DFT results

Compound	System	Method	Remark	Result
*SiCl3F → *SiCl3 + *F on the Co/Si-terminated CoSi2(110) facet	-	RPBE//rev-vdW-DF2	the path may rise further; only an estimate, as no saddle converged; the reactant is unbound in this method, so this means little	E_a from the adsorbed reactant 0.91 eV
V_Si near the SiO2/4H-SiC(1-100) interface	2.8 Å past interface 1 into 4H-SiC, position bonded to 4 carbon atoms	TASK	one site in one model; the defect moves or rebonds away from this site; the same calculation in HSE06 missed its lab check	effective correlation energy U for defect charge q = +1 0.97 eV; effective correlation energy U for defect charge q = 0 -1.03 eV; effective correlation energy U for defect charge q = -1 1.02 eV